First-principles data

At the r²SCAN level, monoclinic Ni₄B₃ (slab: large) (remark: −0.91 eV and −0.59 eV on other faces) shows an oxygen adsorption energy calculated with the r²SCAN functional of -0.51 eV.